At the DFT-r2SCAN level, Si at the Σ27 (115) symmetric tilt grain boundary (tilt axis [1$\bar{1}$0]) in fcc Cu (Cu substitutional site, 1.0 Å off the boundary plane, 1 solute/1.00 nm²) (remark: this method missed its lab check) shows a segregation energy from a substitutional site in bulk Cu (negative if bound) of -0.13 eV.